{"compound": "GeNBr", "system": "atomically thin sheet", "method": "MS2", "E_vac − E_VBM [eV]": 6.62}
{"compound": "CrSBr", "system": "atomically thin sheet, uniaxial strain of +2.4% in the sheet plane, transverse to the shortest primitive vector", "method": "PBEsol+U", "E_vac − E_VBM [eV]": 6.49}
{"compound": "WMoS4", "system": "sheet, +3% biaxial strain in its plane", "method": "DFT (PBEsol)", "E_vac − E_VBM [eV]": 5.70}
{"compound": "InSe", "system": "atomically thin sheet, isotropic in-plane strain of -1%", "method": "DFT (PBE)", "E_vac − E_VBM [eV]": 5.99}
{"compound": "In₄TeSeS₂", "system": "atomically thin sheet", "method": "r²SCAN+D3(BJ)", "remark": "doubtful", "E_vac − E_VBM [eV]": 5.86}
{"compound": "SnCdBi₄Te₈", "system": "atomically thin sheet", "method": "HSE06@PBE", "remark": "doubtful", "E_vac − E_VBM [eV]": 5.53}
{"compound": "SiS₂", "system": "atomically thin sheet, lattice fixed to that of GeS₂", "method": "HSEsol", "E_vac − E_VBM [eV]": 6.57}
{"compound": "InGa₅Te₆", "system": "atomically thin sheet", "method": "PBEsol+D3(BJ)", "E_vac − E_VBM [eV]": 5.07}
{"compound": "BiScTe3", "system": "sheet", "method": "rSCAN", "remark": "doubtful", "E_vac − E_VBM [eV]": 4.59}
{"compound": "CdPbO₂", "system": "atomically thin sheet, isotropic in-plane strain of -1%", "method": "PBE+D3", "remark": "doubtful", "E_vac − E_VBM [eV]": 3.98}
{"compound": "C", "system": "atomically thin sheet, uniaxial strain of +1.5% in the sheet plane, transverse to the shortest primitive vector", "method": "DFT-LDA", "E_vac − E_VBM [eV]": 4.53}
{"compound": "GeSc₂Se₄", "system": "atomically thin sheet, isotropic in-plane strain of -0.75%", "method": "vdW-DF-C09", "remark": "doubtful", "E_vac − E_VBM [eV]": 5.18}
{"compound": "Sn₃Se₅S", "system": "atomically thin sheet, isotropic in-plane strain of +3%", "method": "revPBE", "remark": "doubtful", "E_vac − E_VBM [eV]": 6.40}
{"compound": "In2SeS", "system": "sheet", "method": "r²SCAN+D3(BJ)", "remark": "doubtful", "E_vac − E_VBM [eV]": 6.38}
{"compound": "As2Se3", "system": "sheet, -0.8% uniaxial strain along a shortest lattice vector", "method": "DFT-LDA", "E_vac − E_VBM [eV]": 5.38}
{"compound": "Sn₂CO₂", "system": "atomically thin sheet, isotropic in-plane strain of +6%", "method": "DFT (PBEsol)", "E_vac − E_VBM [eV]": 6.88}
{"compound": "Sn3ZnO4", "system": "sheet, +1.5% biaxial strain in its plane", "method": "DFT (PBEsol)", "remark": "doubtful", "E_vac − E_VBM [eV]": 5.28}
{"compound": "HfNBr", "system": "atomically thin sheet, isotropic in-plane strain of +2%", "method": "DFT (PBEsol)", "E_vac − E_VBM [eV]": 6.22}
{"compound": "W2Mo2S7Se", "system": "sheet", "method": "DFT (PBE)", "remark": "doubtful", "E_vac − E_VBM [eV]": 5.64}
{"compound": "PbBi2Te4", "system": "sheet", "method": "DFT (PBEsol)", "E_vac − E_VBM [eV]": 5.42}
{"compound": "SnSSe", "system": "atomically thin sheet", "method": "r²SCAN+D3(BJ)", "remark": "doubtful", "E_vac − E_VBM [eV]": 6.36}
{"compound": "GeP", "system": "atomically thin sheet", "method": "DFT (PBEsol)", "E_vac − E_VBM [eV]": 5.59}
{"compound": "Sn2SSe3", "system": "sheet", "method": "DFT (PBE)", "E_vac − E_VBM [eV]": 6.06}
{"compound": "Bi₂Te₃", "system": "atomically thin sheet, isotropic in-plane strain of -1%", "method": "DFT (PBE)", "remark": "doubtful: the k-points may have missed a band edge, or a crossing of bands", "E_vac − E_VBM [eV]": 5.41}
{"compound": "GeSSe", "system": "atomically thin sheet, isotropic in-plane strain of +3%", "method": "DFT (PBE)", "remark": "doubtful", "E_vac − E_VBM [eV]": 6.41}
{"compound": "Sb₂S₃", "system": "atomically thin sheet, εxx = +1.6%, other strain components zero, x ∥ shortest lattice vector", "method": "HSE06@PBE", "E_vac − E_VBM [eV]": 6.26}
{"compound": "NiSbS3", "system": "sheet", "method": "DFT (PBEsol)", "E_vac − E_VBM [eV]": 4.77}
{"compound": "ordered Mg₀.₅Cd₀.₅Br₂", "system": "atomically thin sheet", "method": "PBE+D3", "E_vac − E_VBM [eV]": 7.05}
{"compound": "MgCl₂", "system": "atomically thin sheet", "method": "DFT-LDA", "E_vac − E_VBM [eV]": 8.22}
{"compound": "MoW₃Se₆Te₂", "system": "atomically thin sheet, uniaxial strain of +2% in the sheet plane, transverse to the shortest primitive vector", "method": "HSE06@PBE", "remark": "doubtful", "E_vac − E_VBM [eV]": 4.93}
{"compound": "Zr₃S₂Se₄", "system": "atomically thin sheet", "method": "DFT (PBEsol)", "remark": "doubtful", "E_vac − E_VBM [eV]": 5.76}
{"compound": "WS2", "system": "sheet, +1.2% biaxial strain in its plane", "method": "hybrid DFT (HSE06)", "E_vac − E_VBM [eV]": 6.10}